Simulation summary

compound	case	functional	remark	thermochemical threshold energy at 0 K [eV]
gas-phase dissociative electron attachment e⁻ + tBuOH → CH3C(CH2)(CH3)OH⁻ + H	parent molecule: tert-butanol	CCSD(T)//ωB97X-D3(BJ)	not checked against measurements	3.69
process IrO2F(g) + e⁻ → IrO2(g) + F⁺(g) + 2e⁻	-	r²SCAN-D4//ωB97X-D3(BJ)	not checked against measurements	21.95
gas-phase dissociative electron attachment e⁻ + Ru(MeCp)2 → Ru(MeCp)⁻ + MeCp	-	r²SCAN-D4//ωB97X-D3(BJ)	not checked against measurements; a ground state's spin is unsure	5.15
gas-phase dissociative ionization e⁻ + GaCl2(OMe) → GaCl(OMe) + Cl⁺ + 2 e⁻	-	B2GP-PLYP-D3(BJ)//ωB97X-D3(BJ)	not checked against measurements	17.07
the gas-phase ion-pair formation e⁻ + Hf(NMe2)(OH)3 → Hf(NMe2)(OH)2⁺ + OH⁻ + e⁻	-	ωB97M-V//ωB97X-D3(BJ)	not checked against measurements	9.89
gas-phase dissociative ionization e⁻ + SiCpH → SiCp⁺ + H + 2 e⁻	-	CCSD(T)//ωB97X-D3(BJ)	not checked against measurements	8.07
gas-phase electron-impact dissociative ionization e + SiF2Br2 → SiFBr2⁺ + F + 2e	-	B2GP-PLYP-D3(BJ)//ωB97X-D3(BJ)	not checked against measurements	14.43
the gas-phase dissociative ionization e⁻ + WF3(OH) → WF2(OH) + F⁺ + 2 e⁻	-	r²SCAN-D4//ωB97X-D3(BJ)	not checked against measurements; a ground state's spin is unsure	23.13
gas-phase dissociative ionization e⁻ + V(O)Me2 → V(O)Me + CH3⁺ + 2 e⁻	-	CCSD(T)//ωB97X-D3(BJ)	not checked against measurements; some of this molecule's thresholds have a large triples correction	12.49
the gas-phase dissociative ionization e⁻ + SiH2(AsH3) → SiH2⁺ + AsH3 + 2 e⁻	-	r²SCAN-D4//ωB97X-D3(BJ)	not checked against measurements	9.84
gas-phase dissociative electron attachment e⁻ + Zr(NEtMe)2 → Zr(NEtMe) + NEtMe⁻	-	B2GP-PLYP-D3(BJ)//ωB97X-D3(BJ)	not checked against measurements; a ground state's spin is unsure	3.32
gas-phase dissociative electron attachment e⁻ + WOCl4(OMe2) → WOCl3(OMe2) + Cl⁻	-	PBE0-D3(BJ)//ωB97X-D3(BJ)	not checked against measurements	-0.89
gas-phase dissociative ionization e⁻ + InMe(OSiH3) → InMe⁺ + SiH3O + 2 e⁻	-	PBE0-D3(BJ)//ωB97X-D3(BJ)	not checked against measurements	9.98
gas-phase dissociative electron attachment e⁻ + HfCp2Me2 → HfCp2Me⁻ + CH3	-	PBE0-D3(BJ)//ωB97X-D3(BJ)	not checked against measurements	2.68
gas-phase ion-pair formation e⁻ + SnMeBr → SnBr⁺ + CH3⁻ + e⁻	-	r²SCAN-D4//ωB97X-D3(BJ)	not checked against measurements	9.44
SiFClI + H⁻ channel of DEA to gaseous SiHFClI	-	B2GP-PLYP-D3(BJ)//ωB97X-D3(BJ)	not checked against measurements	3.25
the gas-phase dissociative electron attachment e⁻ + SbHF2 → SbF2⁻ + H	-	r²SCAN-D4//ωB97X-D3(BJ)	not checked against measurements	1.36
gas-phase DEA pathway of CF3CH2CF3 with CF3CH2⁻ as the ionic fragment and CF3 as the neutral fragment	parent molecule: 1,1,1,3,3,3-hexafluoropropane	B2GP-PLYP-D3(BJ)//ωB97X-D3(BJ)	not checked against measurements	2.68
SiH3⁺ + SeCl + 2e⁻ fragmentation channel of gas-phase Se(SiH3)Cl under electron impact	-	B2GP-PLYP-D3(BJ)//ωB97X-D3(BJ)	not checked against measurements	11.00
gas-phase electron-impact dissociative ionization e + WCl5 → WCl4⁺ + Cl + 2e	-	ωB97M-V//ωB97X-D3(BJ)	not checked against measurements	10.90
the gas-phase dissociative electron attachment e⁻ + GeH2Br → GeHBr + H⁻	-	r²SCAN-D4//ωB97X-D3(BJ)	not checked against measurements	1.36
dissociative electron attachment to gas-phase GeH2(NH2) yielding GeH(NH2)⁻ + H	-	CCSD(T)//ωB97X-D3(BJ)	not checked against measurements	1.54
dissociative electron attachment to gas-phase PbOCl yielding PbCl⁻ + O	-	B2GP-PLYP-D3(BJ)//ωB97X-D3(BJ)	not checked against measurements	1.38
the gas-phase dissociative electron attachment e⁻ + PbMe2 → PbMe⁻ + CH3	-	CCSD(T)//ωB97X-D3(BJ)	not checked against measurements	1.21